At the DFT (PBEsol) level, AgZn (R-3m) shows a N(E) within ~0.2 eV of EF of 0.282 states/eV per atom, an average Fermi velocity of 11.79 10⁵ m/s, an arithmetic mean of the Voigt and Reuss shear moduli of 30.33 GPa, a Hill Young's modulus EH of 83.41 GPa, a relative energy E_rel vs. the CsCl-type polymorph of 17.64 meV per atom and a Hill-averaged Poisson ratio of 0.375. According to DFT (PBEsol), Sr₂WO₄ (I4/mmm, No. 139) (6 GPa) has a N(E) within ~0.2 eV of EF of 0.314 states/eV per atom.